gaseous PtF4, name: platinum tetrafluoride by ωB97M-V//ωB97X-D3(BJ) (remark: not checked against measurements) → ionization energy without geometry relaxation 12.98 eV, adiabatic ionization energy (AIE) 12.78 eV, vertical EA 5.04 eV, AEA 5.34 eV, E(neutral) − E(anion) at the anion's equilibrium geometry 5.59 eV
gaseous InMe, name: methylindium by PBE0-D3(BJ)//ωB97X-D3(BJ) (remark: not checked against measurements) → ionization energy without geometry relaxation 7.45 eV, adiabatic ionization energy (AIE) 7.29 eV
gaseous FeCl2(CO)3, name: tricarbonyldichloroiron by B2GP-PLYP-D3(BJ)//ωB97X-D3(BJ) (remark: not checked against measurements; a ground state's spin is unsure) → ionization energy without geometry relaxation 9.03 eV, adiabatic ionization energy (AIE) 8.71 eV
gaseous SiH(OEt), name: ethoxohydridosilicon by r2SCAN-D4//ωB97X-D3(BJ) (remark: not checked against measurements) → ionization energy without geometry relaxation 8.61 eV, adiabatic ionization energy (AIE) 8.03 eV, vertical EA 0.41 eV, AEA 0.59 eV, E(neutral) − E(anion) at the anion's equilibrium geometry 0.70 eV
gaseous Mg(OMe), name: methoxomagnesium by B2GP-PLYP-D3(BJ)//ωB97X-D3(BJ) (remark: not checked against measurements) → ionization energy without geometry relaxation 7.46 eV, adiabatic ionization energy (AIE) 7.38 eV, vertical EA 1.00 eV, AEA 1.10 eV, E(neutral) − E(anion) at the anion's equilibrium geometry 1.14 eV
gaseous IrOI2, name: diiodooxoiridium by PBE0-D3(BJ)//ωB97X-D3(BJ) (remark: not checked against measurements) → ionization energy without geometry relaxation 8.82 eV, AEA 2.83 eV
gaseous SiCl3I, name: trichloroiodosilane by r2SCAN-D4//ωB97X-D3(BJ) (remark: this method's mean absolute error is over its lab check's limit) → ionization energy without geometry relaxation 9.90 eV
gaseous AuF3, name: gold trifluoride by PBE0-D3(BJ)//ωB97X-D3(BJ) (remark: not checked against measurements) → ionization energy without geometry relaxation 12.57 eV, adiabatic ionization energy (AIE) 12.42 eV, vertical EA 3.93 eV, AEA 4.37 eV, E(neutral) − E(anion) at the anion's equilibrium geometry 4.94 eV
gaseous GeHMeCl2, name: dichloro(methyl)germane by ωB97M-V//ωB97X-D3(BJ) (remark: not checked against measurements) → ionization energy without geometry relaxation 11.05 eV, adiabatic ionization energy (AIE) 10.56 eV, AEA 0.79 eV, E(neutral) − E(anion) at the anion's equilibrium geometry 2.84 eV
gaseous WS, name: tungsten monosulfide by r2SCAN-D4//ωB97X-D3(BJ) (remark: not checked against measurements; includes a large, rough spin-orbit shift; a ground state's spin is unsure) → ionization energy without geometry relaxation 7.15 eV, adiabatic ionization energy (AIE) 7.15 eV
gaseous AlI, name: aluminium monoiodide by CCSD(T)//ωB97X-D3(BJ) → ionization energy without geometry relaxation 8.75 eV, adiabatic ionization energy (AIE) 8.73 eV
gaseous IMe, name: 1,3-dimethylimidazol-2-ylidene by CCSD(T)//ωB97X-D3(BJ) → ionization energy without geometry relaxation 8.19 eV, adiabatic ionization energy (AIE) 7.80 eV
gaseous TiH2F, name: fluorodihydridotitanium by CCSD(T)//ωB97X-D3(BJ) (remark: not checked against measurements) → ionization energy without geometry relaxation 9.10 eV, adiabatic ionization energy (rearranged cation) 7.69 eV, vertical EA 0.85 eV, AEA 1.08 eV, E(neutral) − E(anion) at the anion's equilibrium geometry 1.40 eV
gaseous B(SiCl3)Cl2, name: dichloro(trichlorosilyl)borane by r2SCAN-D4//ωB97X-D3(BJ) (remark: not checked against measurements) → ionization energy without geometry relaxation 10.17 eV, adiabatic ionization energy (AIE) 9.59 eV, vertical EA 1.20 eV, AEA 1.73 eV, E(neutral) − E(anion) at the anion's equilibrium geometry 2.17 eV
gaseous CrS3, name: chromium trisulfide by PBE0-D3(BJ)//ωB97X-D3(BJ) (remark: not checked against measurements) → ionization energy without geometry relaxation 9.33 eV, adiabatic ionization energy (rearranged cation) 7.27 eV, AEA 3.60 eV
gaseous YCl3(SMe2), name: trichloro(dimethyl sulfide)yttrium by ωB97M-V//ωB97X-D3(BJ) (remark: not checked against measurements) → ionization energy without geometry relaxation 10.68 eV, adiabatic ionization energy (AIE) 9.33 eV, adiabatic EA with the anion optimized to a complex of weakly interacting fragments 1.28 eV
gaseous In(NH2)2, name: diamidoindium by PBE0-D3(BJ)//ωB97X-D3(BJ) (remark: not checked against measurements) → ionization energy without geometry relaxation 7.65 eV, adiabatic ionization energy (AIE) 6.66 eV, vertical EA 1.28 eV, AEA 1.69 eV, E(neutral) − E(anion) at the anion's equilibrium geometry 1.95 eV
gaseous MoCp(OMe)2, name: (cyclopentadienyl)dimethoxomolybdenum by PBE0-D3(BJ)//ωB97X-D3(BJ) (remark: not checked against measurements) → ionization energy without geometry relaxation 6.04 eV, adiabatic ionization energy (AIE) 5.73 eV, AEA 0.74 eV, E(neutral) − E(anion) at the anion's equilibrium geometry 0.96 eV
gaseous IF2, name: iodine difluoride by r2SCAN-D4//ωB97X-D3(BJ) (remark: not checked against measurements) → ionization energy without geometry relaxation 10.81 eV, adiabatic ionization energy (AIE) 10.03 eV, vertical EA 3.23 eV, AEA 3.85 eV, E(neutral) − E(anion) at the anion's equilibrium geometry 3.89 eV
gaseous GaI, name: gallium monoiodide by r2SCAN-D4//ωB97X-D3(BJ) (remark: this method's mean absolute error is over its lab check's limit) → ionization energy without geometry relaxation 9.03 eV
gaseous Ga(iPr)2, name: diisopropylgallium by ωB97M-V//ωB97X-D3(BJ) (remark: not checked against measurements) → ionization energy without geometry relaxation 6.60 eV, adiabatic ionization energy (AIE) 5.65 eV, vertical EA 0.72 eV, AEA 1.13 eV, E(neutral) − E(anion) at the anion's equilibrium geometry 1.37 eV
gaseous GaBr3(PMe3), name: tribromo(trimethylphosphine)gallium by PBE0-D3(BJ)//ωB97X-D3(BJ) (remark: not checked against measurements) → ionization energy without geometry relaxation 9.09 eV, adiabatic ionization energy (AIE) 8.77 eV, AEA 0.92 eV, E(neutral) − E(anion) at the anion's equilibrium geometry 2.39 eV
gaseous B(vinyl), name: vinylboron by PBE0-D3(BJ)//ωB97X-D3(BJ) (remark: not checked against measurements) → ionization energy without geometry relaxation 8.39 eV, adiabatic ionization energy (AIE) 8.27 eV, vertical EA 0.45 eV, AEA 0.82 eV, E(neutral) − E(anion) at the anion's equilibrium geometry 0.98 eV
gaseous InCl(OtBu), name: (tert-butoxo)chloroindium by r2SCAN-D4//ωB97X-D3(BJ) (remark: not checked against measurements) → ionization energy without geometry relaxation 8.20 eV, vertical EA 2.15 eV, AEA 2.82 eV, E(neutral) − E(anion) at the anion's equilibrium geometry 3.27 eV
gaseous GeF4(NCMe), name: (acetonitrile)tetrafluorogermanium by PBE0-D3(BJ)//ωB97X-D3(BJ) (remark: not checked against measurements) → ionization energy without geometry relaxation 12.76 eV, AIE (cation is a loosely bound fragment complex) 11.69 eV, adiabatic EA with the anion optimized to a complex of weakly interacting fragments 1.75 eV, vertical detachment energy of the anion (weakly bound fragments) 4.29 eV
gaseous Bi(NH2)3, name: triamidobismuth by B2GP-PLYP-D3(BJ)//ωB97X-D3(BJ) (remark: not checked against measurements) → ionization energy without geometry relaxation 8.39 eV, adiabatic ionization energy (AIE) 8.12 eV
gaseous BeS, name: beryllium monosulfide by PBE0-D3(BJ)//ωB97X-D3(BJ) (remark: not checked against measurements) → ionization energy without geometry relaxation 9.17 eV, adiabatic ionization energy (AIE) 9.03 eV, vertical EA 2.36 eV, AEA 2.44 eV, E(neutral) − E(anion) at the anion's equilibrium geometry 2.49 eV
gaseous HfH3, name: hafnium trihydride by CCSD(T)//ωB97X-D3(BJ) (remark: not checked against measurements) → ionization energy without geometry relaxation 7.69 eV, adiabatic ionization energy (AIE) 7.31 eV, vertical EA 0.51 eV
gaseous ReH4, name: rhenium tetrahydride by B2GP-PLYP-D3(BJ)//ωB97X-D3(BJ) (remark: not checked against measurements) → ionization energy without geometry relaxation 8.12 eV, adiabatic ionization energy (AIE) 8.15 eV, vertical EA 1.25 eV, AEA 1.34 eV
gaseous SiI4, name: silicon tetraiodide by PBE0-D3(BJ)//ωB97X-D3(BJ) → ionization energy without geometry relaxation 9.04 eV
gaseous CI4, name: tetraiodomethane by CCSD(T)//ωB97X-D3(BJ) → ionization energy without geometry relaxation 9.01 eV
gaseous RhClBr, name: bromochlororhodium by PBE0-D3(BJ)//ωB97X-D3(BJ) (remark: not checked against measurements) → ionization energy without geometry relaxation 9.73 eV, vertical EA 3.15 eV, AEA 3.24 eV, E(neutral) − E(anion) at the anion's equilibrium geometry 3.36 eV